Simulation summary

HfCu [R-3m, #166]
functional: GGA-PBEsol
computed energy band gap: 0.00 eV